First-principles data

[GGA-PBE] CsKAgSbCl6 (F-43m): ρ_calc = 3.272 g/cc, average nearest-neighbor distance = 2.898 Å, a-axis lattice constant = 10.76 Å, average distance between Cs and its 12 nearest neighbours = 3.806 Å, average distance between K and its 12 nearest neighbours = 3.806 Å